DFT-r2SCAN predicts that a statistically disordered mixed crystal of Sr(Ru0.75Sb0.25)2O6 (P-31m) has an average magnitude of the local Ru spin moment (atomic spheres) of 1.44 μB.

r²SCAN with HSE06 band edges predicts that La on Ca's site in CaZr(SO4)3 (R3c) (remark: further charges may be stable) has a (+/0) thermodynamic transition level above the valence band edge of 4.25 eV and a (+/0) thermodynamic transition level below the conduction band edge of 1.65 eV.

r²SCAN with HSE06 band edges predicts that the V_{Al} defect in tetragonal Al2CS (P-4m2) (at the defect's most favorable μ limit) (remark: further charges may be stable) has an energy of formation for net charge +3 with the electron chemical potential at the VBM of 3.17 eV, an energy of formation for net charge +2 with the electron chemical potential at the VBM of 3.20 eV, an energy of formation for net charge +1 with the electron chemical potential at the VBM of 3.54 eV and an energy of formation for net charge -1 with the electron chemical potential at the VBM of 5.79 eV.

DFT-HSE06 gives the Ga_{Ag} defect in tetragonal AgGaSiS4 (I-4) a (2+/+) thermodynamic transition level above the valence band edge of 1.62 eV, a (2+/+) thermodynamic transition level below the conduction band edge of 1.93 eV, a (+/0) thermodynamic transition level above the valence band edge of 1.72 eV, a (+/0) thermodynamic transition level below the conduction band edge of 1.83 eV, a (0/2-) thermodynamic transition level above the valence band edge of 3.19 eV and a (0/2-) thermodynamic transition level below the conduction band edge of 0.37 eV.

DFT-r2SCAN predicts that the (01-12) surface of dolomite-type SrSn(BO3)2 (R-3) (ending in half a plane of O over B, O, half a plane of O and SrSn, from the bulk band edges) has a conduction band minimum below the vacuum level of 3.17 eV.

DFT-r2SCAN gives a (110)-oriented orthorhombic YGe3 surface (Cmcm) (Y-terminated, with Ge beneath) an E_surf of 1.14 J m⁻².

r²SCAN+rVV10 gives the (100) surface of In2TeS4 (I4/m) (ending in 2 S over In2Te) an E_surf of 0.39 J m⁻².

r²SCAN+rVV10 with HSE06 band edges predicts that the V_{In} defect in tetragonal AgIn2PSe2 (I-4m2) (at the defect's most favorable μ limit) (remark: further charges may be stable) has an energy of formation for net charge +1 with the electron chemical potential at the VBM of 2.71 eV, an energy of formation for net charge -1 with the electron chemical potential at the VBM of 3.50 eV, an energy of formation for net charge -2 with the electron chemical potential at the VBM of 4.13 eV and an energy of formation for net charge -3 with the electron chemical potential at the VBM of 5.11 eV.

DFT-r2SCAN gives a (101)-oriented tetragonal CaAl4 surface (I4/mmm) (terminated by a half-occupied layer of Ca, with Al beneath) a displacement of surface calcium atoms away from the middle of the slab of -0.44 Å.

r²SCAN with HSE06 band edges predicts that interstitial H in Sr3Sc2O6 (I4/mmm) has a (+/-) thermodynamic transition level above the valence band edge of 2.26 eV and a (+/-) thermodynamic transition level below the conduction band edge of 1.79 eV.

DFT-r2SCAN predicts that a dilute solid solution of iron in hexagonal close-packed titanium (remark: it replaces Ti) has a heat of solution ΔH_sol from the pure element of 0.47 eV, a solution energy at the solubility limit of 0.93 eV, a solute misfit volume of -5.2 Å³ per solute atom and a magnetic moment m of the solute of 3.0 μB.

DFT-r2SCAN predicts that a (140)-oriented orthorhombic Li2Ca3N6 surface (Pmma) (terminated by 0.5 Ca (out of CaN), with 0.5 N (out of 2 N), 0.5 N (out of 2 N), 0.5 N (out of CaN), a half-occupied layer of Li, a half-occupied layer of Ca, a half-occupied layer of Li, CaN0.5 (out of CaN), 1.5 N (out of 2 N), 1.5 N (out of 2 N), Ca0.5N (out of CaN) and Li beneath) has a work function φ of 2.32 eV.